First-principles data

With MACE-MPA-0 (machine-learned potential), we obtain for VCr3Mo2Ge2 in C2 an energy relative to the composition-weighted average of Cr3Mo3Ge2 and V3Cr3Ge2 in their R32 forms of -1.151 meV per atom.